L12 TiZn3(110), outermost layer half a layer of Zn, subsurface TiZn; r2SCAN meta-GGA; site-projected magnetic moment of the outermost Ti atoms 1.17 μ_B